CsBi$_2$CuS$_4$ (Cmc2$_1$)
functional: r²SCAN+rVV10
elastic constant (C11): 96.0 GPa
elastic constant (C12): 30.4 GPa
elastic constant (C13): 16.2 GPa
elastic constant (C22): 49.4 GPa
elastic constant (C23): 16.8 GPa
elastic constant (C33): 34.0 GPa

MnTa4C2S4 (P2/m)
functional: r²SCAN
bulk modulus: 123 GPa

Ag$_5$AsS$_5$ (C2/m)
functional: r²SCAN
absorption of a small sphere in water (400 to 700 nm): 16 μm²/μm³
absorption of a small sphere in water (700 to 1350 nm): 13 μm²/μm³

La3NiRh2In2Sn (Amm2)
functional: r²SCAN
electrons per atom (filled shells, Rh 4d): 8.4
band centre from the Fermi level (filled shells, Rh 4d): -2.14 eV
electrons per atom (filled shells, In 5s): 1.2
band centre from the Fermi level (filled shells, In 5s): -5.56 eV
electrons per atom (filled shells, In 5p): 2.1
band centre from the Fermi level (filled shells, In 5p): -2.34 eV

FeSi4P4 (P1)
functional: r²SCAN shifted to the HSE06 gap
calculated onset above band gap: 0.48 eV
onset of direct absorption at 10 per μm: 2.67 eV
direct absorption at 589 nm: 0.055 per μm
efficiency of an ideal solar cell 0.5 μm thick by direct absorption: 13.0 %

rhombohedral Ir1 Li6 O6 Rb1 (R-3m, #166)
functional: r²SCAN
energy above hull: 4 meV/atom
cohesive energy: 4.20 eV/atom
density: 4.95 g/cm³
formation energy with spin-orbit coupling: -1.755 eV/atom

LaTiOSe2 (C2/m)
functional: r²SCAN
electrons per atom (filled shells, La 5d): 1.3
band centre from the valence band top (filled shells, La 5d): -4.22 eV
electrons per atom (filled shells, La 4f): 0.2
band centre from the valence band top (filled shells, La 4f): -3.23 eV
electrons per atom (filled shells, Ti 3d): 2.4
band centre from the valence band top (filled shells, Ti 3d): -2.53 eV

Ca$_2$MgPtAl$_3$Ge$_2$ (Amm2)
functional: r²SCAN
colour CIELAB (L*): 78
colour CIELAB (a*): 3
colour CIELAB (b*): 0.00
colour CIELAB (C*): 3

TlBa$_5$I$_5$ (C2/m)
functional: r²SCAN+rVV10
electrons per atom (filled shells, Tl 6s): 1.7
band centre from the Fermi level (filled shells, Tl 6s): -5.89 eV
electrons per atom (filled shells, Tl 6p): 4.1
band centre from the Fermi level (filled shells, Tl 6p): -0.37 eV
electrons per atom (filled shells, Ba 5p): 6.0
band centre from the Fermi level (filled shells, Ba 5p): -14.84 eV

LaCrMnC$_2$ (I$\bar{4}$m2)
functional: r²SCAN
nearest neighbours (Cr–C): 2.03 Å
nearest neighbours (Mn–C): 2.03 Å
nearest neighbours (La–C): 2.97 Å

Mg$_2$NbVO$_6$ (R3)
functional: HSE
calculated least direct gap: 2.95 eV

Y$_2$MgIn$_9$ (P4/mmm)
functional: r²SCAN
interband ε2 (3 eV): 9.5
interband ε2 (5 eV): 3.8